Simulation summary

One He atom in amorphous-phase GeSe2 was studied in rev-vdW-DF2 on r2SCAN+rVV10 geometries (remark: not checked against measurements; a learned potential made the glass), where its solution energy at the most stable site (relative to the free gas, negative if bound, median of 5 cells) equals -0.03 eV.